Calculated properties

According to r2SCAN+rVV10, the reaction Si-H* + Cu(hfac)2 → Si-Cu(hfac)* + Hhfac (ligand exchange on a hydrogen-ended surface) on Si(100) (2×1) surface with two H per dimer, one on each dimer atom (periodic surface cell, 1.18 nm²) has a zero-point energy correction to the adsorption energy before reaction of 0.00 eV and a zero-point energy correction to the reaction energy from the separated reactants to the separated products of 0.07 eV.